Formula  Case  Theory  Remark  Result
Al_1 on clean InP(110)  unreacted with the surface  rev-vdW-DF2  the same calculation in r2SCAN+rVV10 missed its lab check; may include a change of the surface itself  adatom binding energy Eb, free-atom reference (positive = bound) 2.45 eV
gas-phase dissociative ionization e⁻ + WCl5(SMe2) → WCl5⁺ + Me2S + 2 e⁻  -  r²SCAN-D4//ωB97X-D3(BJ)  not checked against measurements  0 K thermochemical threshold energy 9.30 eV
TiO2 in the anatase structure with 1 interstitial Be accompanying 1 Be-for-Ti substitution per 8 formula units  lowest-energy configuration found, zero stress, space group P1, axes of the ideal anatase cell with a ≤ b  r²SCAN+rVV10  this method missed its lab check; the cell is polar, so this may be a frozen ferroelectric's response  soft phonon frequency for polarization along a 153 cm-1; b-axis soft-mode frequency 233 cm-1; c-axis soft-mode frequency 267 cm-1; soft-mode dielectric strength normalised to the sum over all polar phonons (E ∥ a) 0.23; relative contribution of the soft mode to the lattice dielectric constant along b 0.21; Δε_soft/ε_ion along c 0.13
BBB* on Al/Ni-terminated NiAl(110)  -  rev-vdW-DF2  -  q_ads (Bader) -1.60 e; Δφ on adsorption at 0.94 nm² per adsorbate 0.36 eV; maximum harmonic vibrational wavenumber of the adsorbate 1214 cm-1
sapphire (aluminum oxide)  O_i–C_Al pair, charge +1, atom: Al with 5 O at 1.81 to 1.94 Å, 3.8 Å from the defect  r²SCAN ΔSCF  such values missed their lab check, which had only other elements  EB(Al 2p) − EB(Al 2p, perfect crystal) 0.80 eV; initial-state component of the aluminum 2p XPS chemical shift, referenced to the defect-free host 0.81 eV; final-state relaxation contribution to the Al 2p BE shift from the perfect-lattice value -0.01 eV
decomposition of surface-bound CHCHCHCHC to surface CHCHCHCH and a C adatom on Si-terminated tetragonal MoSi2(112)  -  rev-vdW-DF2  the barrier may be too low, as DFT didn't follow the whole path; the saddle is mainly another motion than the bond's breaking  breaking C–C bond length in the transition state 2.89 Å; imaginary frequency of the transition state (magnitude, rigid slab) 63 cm-1; Bader charge on the adsorbate in the transition state (net) -3.50 e; zero-point energy contribution to the forward activation barrier -0.07 eV
non-crystalline In-Ga oxide of metal composition In:Ga = 1:1  O atom (bonded to 1 In and 2 Ga; to 2 In and 2 Ga without the defect; 3.54 Å from the defect) at an O vacancy holding two H (charge 0; as two H on metals; the missing O was bonded to 1 In and 2 Ga; nearest metals Ga at 1.8 Å, In at 2.1 Å, Ga at 2.9 Å, Ga at 3.0 Å and Ga at 3.3 Å)  LAK on r²SCAN geometries  such values missed their lab check; a learned potential made the glass; includes a lasting rearrangement of the glass  electric quadrupole coupling constant C_Q of the O-17 nucleus 4.30 MHz
aqueous conversion of [Zn(C3H5NO2S)(H2O)2] (distorted trigonal bipyramidal, singlet, ligand bound by 1 amine N, 1 carboxyl O and 1 thiol S) to [Zn(C3H5NO2S)(H2O)3] (trigonal bipyramidal, singlet, ligand bound by 1 amine N and 1 thiol S)  balanced by liquid water; ligand, in any protonation state: L-cysteinate  LC-ωPBE-D3(BJ)/SMD//B3LYP-D4 with no outer waters  not checked against measurements  ΔG°(25 °C) 12.8 kJ mol⁻¹
hexagonal GaN (P63mc) in which O substitutes for 2.08% of the N (dopant concentration 9.2×10²⁰ cm⁻³)  periodically doped with neutral impurities, r2SCAN cell parameters from before doping, excluding SOC  r2SCAN  not checked against measurements  calculated undoped host band gap 2.326 eV
Sn on Hf's site in free-standing monolayer 1T-HfSe2  -  HSE06  such values missed their lab check  (−/0) charge transition level above the VBM 1.02 eV; (−/0) charge transition level below the CBM 0.34 eV; ε(0/-1) − E_vac -5.11 eV
non-crystalline Ga-Zn oxide of metal composition Ga:Zn = 2:1  O atom (bonded to 1 Ga and 2 Zn; 2.38 Å from the defect) at interstitial H (charge -1; as H on metal; nearest metals Ga at 1.6 Å, Ga at 2.1 Å, Ga at 2.9 Å, Zn at 3.1 Å and Zn at 3.2 Å)  LAK on r²SCAN geometries  such values missed their lab check; a learned potential made the glass; usually not the lowest form at this charge; includes a lasting rearrangement of the glass  electric quadrupole coupling constant C_Q of the O-17 nucleus 5.12 MHz
non-crystalline InGaZnO4  O atom (neighbours Ga at 1.97 Å (which has 4 O), Ga at 1.99 Å (4 O), Ga at 2.02 Å (4 O), Zn at 2.20 Å (5 O); 2.43 Å from the defect) at an O vacancy (charge +2; the missing O was bonded to 1 Ga and 2 Zn; nearest metals Zn at 1.9 Å, Ga at 2.1 Å, Zn at 2.6 Å, Zn at 2.8 Å and Zn at 3.3 Å), spectral broadening 1 eV, measured ZnO peak used as the energy calibration standard  r²SCAN with half a core hole  such values missed their lab check; a learned potential made the glass  leading-edge position of the O K-edge XAS at σ_abs = 0.25 Mb 532.48 eV; normalized first moment of the O K-edge XAS spectrum over 528–548 eV 538.89 eV; E_peak (O K-edge XAS, peak 1 of 3) 534.4 eV; photon energy of O K-edge absorption peak 2 of 3 539.3 eV; hν at O K-edge XAS peak 3 of 3 543.2 eV
conversion of the ring species cyclo[CH(SiH3)CHCHCHCH]* to cyclo[CH(SiH2)CHCHCHCH]* with release of H* onto Co/Si-terminated CoSi2(110)  -  rev-vdW-DF2  it probably has a faster way to split; DFT didn't follow the whole path  Si-H bond length in the transition state (breaking bond) 1.51 Å; imaginary frequency of the transition state (magnitude, rigid slab) 82 cm-1; Bader charge on the adsorbate in the transition state (net) -1.18 e; zero-point energy contribution to the forward activation barrier 0.00 eV
amorphous multicomponent oxide with In, Ga and Zn cations in a mole ratio of 1:3:2  Zn atom (bonded to 4 O at 1.95 to 2.15 Å), defect-free, melt-quenched sample 7  LAK on r²SCAN geometries  such values missed their lab check; a learned potential made the glass  ⁶⁷Zn C_Q 22.1 MHz
reaction Ru(C6H6)(chd)(g) + 5/2 (CH3)3CNH2(g) → Ru(s) + 39/4 C2H4(g) + 5/2 HCN(g)  chd: 1,3-cyclohexadiene  CCSD(T) with measured sublimation enthalpies  -  enthalpy change of the reaction at 298 K 9.19 eV
gaseous IrBr3⁻  doublet, anion of: iridium tribromide  ωB97X-D3(BJ)  a ground state's spin is unsure  harmonic vibrational wavenumber (mode 1 of 6, in increasing order) 44 cm-1; harmonic vibrational wavenumber (mode 2 of 6, in increasing order) 68 cm-1; harmonic vibrational wavenumber (mode 3 of 6, in increasing order) 86 cm-1; harmonic vibrational wavenumber (mode 4 of 6, in increasing order) 219 cm-1; harmonic vibrational wavenumber (mode 5 of 6, in increasing order) 255 cm-1; harmonic vibrational wavenumber (mode 6 of 6, in increasing order) 276 cm-1